Calculated properties

Q: What does r²SCAN give for C (Fd-3m) (in biaxial tension in (110), equal strains in the plane, free along its normal)?
A: The elastic strain energy per atom under a biaxial strain of 0.8% is 2.7 meV atom⁻¹, the elastic strain energy per atom under a biaxial strain of 2% is 16.9 meV atom⁻¹, the elastic strain energy per atom under a biaxial strain of 4% is 64.9 meV atom⁻¹, the elastic strain energy per atom under a biaxial strain of 6% is 139.8 meV atom⁻¹, the elastic strain energy per atom under a biaxial strain of 8% is 237.1 meV atom⁻¹ and the elastic strain energy per atom under a biaxial strain of 10% is 352.9 meV atom⁻¹.

Q: What does HSE06-D3(BJ)//r²SCAN+rVV10 give for the reaction Hf(tfac)* + Cl* + Htfac(g) → Hf(tfac)2* + HCl(g) (tfac = trifluoroacetylacetonate) at a top Hf atom (originally bonded to 4 O and 3 Cl) on HfO2(-111) (monoclinic, chlorinated surface, 9.2 Cl/nm²) (cell area 1.31 nm²) (remark: not checked against measurements; includes the strain of a crowded layer; may include a rearrangement of the surface)?
A: The reaction energy ΔE for taking up the ligand is -0.33 eV.